Q: What does hybrid DFT (HSE06) give for YInSe3 (R3c, no. 161)?
A: The calculated electronic band gap is 1.94 eV.